DFT results

DFT-PBEsol predicts that TiHfSr2O6 (Pmm2) (biaxial ε_∥ = -1.5%, (010) plane) (remark: doubtful) has an average electron effective mass of 1.11 mₑ.